First-principles data

vdW-DF2 gives trigonal Na<sub>3</sub>K<sub>3</sub>Zn<sub>2</sub>NiO<sub>6</sub> in P31m a spin polarisation in the vicinity of the Fermi level of -34.57 % and a maximum atom-resolved spin moment of 1.683 μ_B.